DFT results

infinite-layer CuO$_{2}$Sr (uniaxially strained by +1.5% along [001]) was studied in PBEsol+SOC, where its electronic density of states near the Fermi level (within about 0.2 eV) equals 0.180 states/eV per atom and its average electron speed at the Fermi level equals 6.699 10⁵ m/s.

C$_{2}$Cr$_{3}$Mo$_{2}$ in C2/m, No. 12 (uniaxially strained by +2.4% along [100]) was studied in HSE (remark: doubtful: the average over energy may be far from the value at the Fermi level itself, and can even change the other way), where its electronic density of states near the Fermi level (within about 0.2 eV) equals 0.408 states/eV per atom.

Al$_{2}$CoCuNi in P3m1, No. 156 (under an applied pressure of 12 GPa) was studied in HLE17, where its electronic density of states near the Fermi level (within about 0.2 eV) equals 0.494 states/eV per atom.

Within r²SCAN, Mo$_{2}$Se$_{2}$TaTe$_{4}$ in P3m1, No. 156 is found to have an electronic density of states near the Fermi level (within about 0.2 eV) of 0.435 states/eV per atom.

Within HSE, Al$_{2}$C$_{3}$V$_{5}$ in R$\bar{3}$m, No. 166 (shear strain of +3% between the [1$\bar{1}$00] and [11$\bar{2}$0] directions) is found to have an electronic density of states near the Fermi level (within about 0.2 eV) of 0.373 states/eV per atom, an E$_{strain}$ of 4.997 meV/atom and a shear stress component of 4.546 GPa.

IrMoNb$_{2}$ in Fm$\bar{3}$m, No. 225 was studied in DFT-LDA, where its electronic density of states near the Fermi level (within about 0.2 eV) equals 0.844 states/eV per atom, its average electron speed at the Fermi level equals 4.092 10⁵ m/s, its G$_{VRH}$ equals 100.1 GPa, its Hill Young's modulus E$_{H}$ equals 267.1 GPa, its C11 equals 396.7 GPa and its C12 equals 203.2 GPa.

Ag$_{5}$Ti$_{2}$ in I4/mmm, No. 139 was studied in BEEF-vdW, where its electronic density of states near the Fermi level (within about 0.2 eV) equals 0.491 states/eV per atom.

Within WC, Ni3Ag in Pmm2 is found to have an electronic density of states near the Fermi level (within about 0.2 eV) of 1.566 states/eV per atom, an average electron speed at the Fermi level of 1.778 10⁵ m/s, a spin polarisation of the electronic states near the Fermi level of -77.43 % and a highest spin magnetic moment among all atomic sites of 0.581 μ_B.

Within r²SCAN, Hf$_{4}$Ni$_{5}$Zr in P4/mmm, No. 123 (remark: doubtful) is found to have an electronic density of states near the Fermi level (within about 0.2 eV) of 0.846 states/eV per atom.

Within DFT-LDA, Mn$_{3}$Pt in P6$_{3}$/mmc, No. 194 is found to have an electronic density of states near the Fermi level (within about 0.2 eV) of 0.547 states/eV per atom.

Nb$_{3}$Si$_{2}$ in P4/mbm, No. 127 (-3% biaxial strain parallel to (110)) was studied in DFT-LDA, where its electronic density of states near the Fermi level (within about 0.2 eV) equals 0.712 states/eV per atom.

AlCu$_{5}$Ni$_{2}$ in C2/m, No. 12 was studied in GGA-PBEsol, where its electronic density of states near the Fermi level (within about 0.2 eV) equals 0.398 states/eV per atom.

BaTaCoO6 in P312 (on the lattice of BaTaRhO6) was studied in GGA-PBEsol, where its electronic density of states near the Fermi level (within about 0.2 eV) equals 0.472 states/eV per atom, its spin polarisation of the electronic states near the Fermi level equals -99.86 % and its highest spin magnetic moment among all atomic sites equals 1.258 μ_B.

MoPt3Si2 in P4/mmm was studied in PBEsol+SOC, where its electronic density of states near the Fermi level (within about 0.2 eV) equals 0.632 states/eV per atom.

Cu$_{5}$La in F$\bar{4}$3m, No. 216 was studied in r2SCAN+SOC, where its electronic density of states near the Fermi level (within about 0.2 eV) equals 0.482 states/eV per atom.

Within r²SCAN, Pt$_{2}$Zn in Fd$\bar{3}$m, No. 227 is found to have an electronic density of states near the Fermi level (within about 0.2 eV) of 0.873 states/eV per atom.

CdCo$_{2}$GaIr$_{2}$Ti$_{2}$ in P$\bar{4}$m2, No. 115 (same cell size and shape as Ti$_{2}$Ir$_{2}$Co$_{2}$ZnGa) was studied in GGA-PBEsol, where its electronic density of states near the Fermi level (within about 0.2 eV) equals 0.440 states/eV per atom, its spin polarisation of the electronic states near the Fermi level equals 63.13 %, its G$_{VRH}$ equals 48.84 GPa, its Hill Young's modulus E$_{H}$ equals 138.2 GPa, its C11 equals 401.1 GPa and its C12 equals 140.5 GPa.

Within r2SCAN+SOC, Ag2Sn in Cmcm (on the lattice of Ag2Al) is found to have an electronic density of states near the Fermi level (within about 0.2 eV) of 0.206 states/eV per atom.

AgGa$_{2}$InLa in Imm2, No. 44 was studied in BEEF-vdW, where its electronic density of states near the Fermi level (within about 0.2 eV) equals 0.328 states/eV per atom.

SrGa2 in P6/mmm (+1.5% uniaxial strain along [1-100]) was studied in LAK, where its electronic density of states near the Fermi level (within about 0.2 eV) equals 0.428 states/eV per atom, its average electron speed at the Fermi level equals 5.551 10⁵ m/s, its E$_{strain}$ equals 2.472 meV/atom and its longitudinal stress in uniaxial tension (+) or compression (−) equals 1.917 GPa.

C$_{2}$SiW in P6$_{3}$mc, No. 186 (same cell size and shape as TiSiC$_{2}$) was studied in GGA-PBEsol, where its electronic density of states near the Fermi level (within about 0.2 eV) equals 0.558 states/eV per atom.

Within WC, CoGePt$_{3}$Si$_{3}$ in Pm, No. 6 (-1.6% biaxial strain parallel to (010)) is found to have an electronic density of states near the Fermi level (within about 0.2 eV) of 0.282 states/eV per atom.

Within r²SCAN, GeNb2C2Sn in I-4m2 is found to have an electronic density of states near the Fermi level (within about 0.2 eV) of 0.784 states/eV per atom.

Within LAK, tetragonal CsO2 in I4/mmm (-1.2% biaxial strain in the (001) plane) (remark: doubtful: the average over energy may be far from the value at the Fermi level itself, and can even change the other way) is found to have an electronic density of states near the Fermi level (within about 0.2 eV) of 2.264 states/eV per atom.